First-principles data

Zr(NEtMe)4 adsorbed on bare cubic TaN(100), distorted, coverage 0.65 per nm², intact by rev-vdW-DF2 (remark: the same calculation in r2SCAN+rVV10 missed its lab check; the thin slab distorts; the surface is metastable, as it has a lower form) → adsorption energy (negative if bound) -3.28 eV
reaction SiF(SH)(g) + e⁻ → SiF⁻(g) + SH(g) by r²SCAN-D4//ωB97X-D3(BJ) (remark: not checked against measurements) → thermochemical threshold energy at 0 K 2.70 eV
Ru(0001) (clean surface), surface Ru atom (bonded to 9 Ru, and to 2 C of the adsorbate; 0.1 Å above the adsorbate-free surface's top heavy atom) beside intact adsorbed acetylacetone (enol), coverage 0.99 per nm² by RPBE ΔSCF on r²SCAN+rVV10 geometries (remark: its lab check passed, but had no case like this) → core-level Ru 3d5/2 binding energy (from the Fermi level, calibrated to one measured line) 279.73 eV, core-level Ru 3d5/2 binding-energy shift (relative to the substrate's own line) -0.27 eV
substitutional nitrogen impurity (N_O) in amorphous InGaZnO4, at an O site originally bonded to Zn at 1.91 Å, In at 2.16 Å, In at 2.16 Å, In at 2.29 Å by hybrid DFT (HSE06) (remark: a learned potential made the glass; not checked against measurements, and a related check on crystals missed; a single hole may be bound too weakly; one site in one model) → transition level below conduction band (+1/0) 1.34 eV, transition level below conduction band (0/-1) 1.01 eV, transition level above valence band (+1/0) 1.14 eV, transition level above valence band (0/-1) 1.47 eV
SiO2(101) (α-cristobalite) with a surface hydroxyl density of 4.9 nm⁻² in the form of single silanols, etch step (*O)2SiF2 + H2O(g) → (*O)SiF2(OH) + *OH (H2O breaking the Si-O back bond; once the site has reacted with 1 HF), 1.63 nm² cell by r²SCAN+rVV10 (remark: this method missed its lab check on barriers; a higher saddle may lie on the way) → activation barrier (from the adsorbed state) 1.34 eV, transition-state energy (relative to the separated reactants) 0.62 eV, reverse barrier 0.86 eV
hydroxylated monoclinic HfO2 (-111) facet with 2.3 terminal OH and 2.3 μ-OH groups per nm², C atom (in C12H14Hf; bonded to 3 C and Hf; C-C 1.41 to 1.49 Å, C-Hf 2.61 Å) of the adsorbed product of the step O-H* + O-Hf(MeCp)2(OMe)* → (O)2Hf(MeCp)2* + MeOH (earlier: Hf(MeCp)2Me(OMe) binds at O-H and loses Me as CH4), coverage 0.76 per nm² by PBEsol ΔSCF on r²SCAN+rVV10 geometries (remark: not checked against measurements; the product may have lower forms) → core-level C 1s binding-energy shift (relative to C bonded to 3 C and Hf in gaseous Hf(MeCp)2Me(OMe)) 0.06 eV
the aqueous cleavage of the Si-Si bond of SiH2(SiH3)-SiH3 (a cluster model of silicon) by HF with acetic acid, 3 further explicit waters, etchant at 1 mol/L, its parts already together, associative path by PBE0-D3(BJ)/SMD//B3LYP-D4 (remark: this method missed its lab check) → Gibbs energy barrier at 25 °C (largest rise from the reactants or any minimum reached first) 108.6 kJ/mol, log10 of the Eyring rate per bond in s⁻¹ (25 °C, 1 mol/L of preassociated etchant) -6.2
near-interface V_O, monoclinic HfO2(001) on amorphous SiO2, 0.2 Å into the monoclinic HfO2 from interface 1, at a site bonded to 2 Hf + 1 Si by HISS (remark: one site in one model; the same calculation in HSE06 missed its lab check) → transition level above valence band of monoclinic HfO2 (0/-1) 6.02 eV, transition level above valence band of monoclinic HfO2 (-1/-2) 6.29 eV
HF/Mo(111) by RPBE//rev-vdW-DF2 (remark: the same calculation in rev-vdW-DF2 missed its lab check on binding energies) → harmonic free energy of adsorption at 10 Pa (200 °C) 0.71 eV, harmonic free energy of adsorption at 10 Pa (300 °C) 0.92 eV, harmonic free energy of adsorption at 10 Pa (400 °C) 1.12 eV
wurtzite AlN with substitutional Ti (4.17% of cations) and substitutional C (4.17% of anions), stress-free, one quasi-random Al46Ti2C2N46 cell, uniform polarization reversal through the layered hexagonal structure by r²SCAN+rVV10 (remark: not checked against measurements) → switching barrier 203.5 meV per formula unit, energy of the reversed state relative to the start, with the dopants left in place 15.6 meV per formula unit, spontaneous polarization (half the charge switched along c) 133.0 μC/cm²
CH2* → CH* + H* on the Si-terminated C54-TiSi2(111) surface by RPBE//rev-vdW-DF2 (remark: not checked against measurements) → reaction energy (each species adsorbed separately) 0.08 eV
TiN(111) with a full layer of F in place of the next N layer, with adsorbed HfCl4, coverage 1.08 per nm², reacted: split into HfFCl3 (with F from the surface, unbound) and Cl (on Ti), 1 Hf-Cl bond opened by rev-vdW-DF2 (remark: not checked against measurements; an idealized termination; other products may be lower) → reactive adsorption energy from the gas (negative if exothermic) -0.60 eV
wz-Al0.75Sc0.25N with O impurities on 6.25% of anion lattice sites, compensated by vacancies on 2.08% of cation lattice sites, (0001) film at +2% biaxial strain, one quasi-random Al35Sc12N45O3 cell by DFT (LDA) (remark: not checked against measurements) → static permittivity perpendicular to c (at fixed strain) 9.49, static permittivity along c (at fixed strain) 13.27
copper [Fm-3m], substitutional Ir on the Cu site at the 1/2⟨110⟩ 60° dislocation, Burgers vector 1/2⟨110⟩, line along ⟨110⟩, glide plane (111), one defect per 7.6 Å of line by DFT-PBEsol → distance from Ir to its nearest atom (at the core) 2.5 Å, Löwdin charge of Ir (at the core) -0.47 e, distance of its best site from the core's centre 3.5 Å, excess Voronoi volume of its best site in the clean core 5.9 %
Si(111) whose top-layer Si atoms each carry one Cl, etch step (*Si)3SiCl + HF(g) → (*Si)2SiClF + *SiH (HF breaking the Si-Si back bond), 1.15 nm² cell by RPBE//r²SCAN+rVV10 (remark: r2SCAN+rVV10 missed its lab check on barriers; a higher saddle may lie on the way; other bonds change too) → activation barrier (from the adsorbed state) 2.65 eV, transition-state energy (relative to the separated reactants) 2.66 eV, reverse barrier 1.78 eV
beta-silicon nitride, Mn in an interstitial position, in the growth that favours it most, with chemical potentials relative to the elements of -0.26 eV for Mn by r²SCAN with HSE06 band edges (remark: a lower state may be missing; not checked against measurements) → formation energy with Fermi level in mid gap 3.64 eV